Calculations on trigonal W3MoCrN5 (space group #156) with PBEsol+DMFT yield a largest persistent d-electron local moment in the paramagnet of 1.705 μ_B and a max. instantaneous d moment of 2.537 μ_B.

With PBEsol+DMFT, we obtain for the Co_Ni defect in cubic MgNi2 (space group #227) (on 1 of 16 sublattice sites) a largest persistent d-electron local moment in the paramagnet of 0.649 μ_B and a max. instantaneous d moment of 1.509 μ_B.

Calculations on the Fe_Mn defect in L21 MnCo2Al (on 1 of 8 sublattice sites) with PBEsol+DMFT yield a largest persistent d-electron local moment in the paramagnet of 3.205 μ_B and a max. instantaneous d moment of 3.432 μ_B.

With PBEsol+DMFT, we obtain for orthorhombic K2PdO2 (space group #36) a largest persistent d-electron local moment in the paramagnet of 0.020 μ_B and a max. instantaneous d moment of 0.828 μ_B.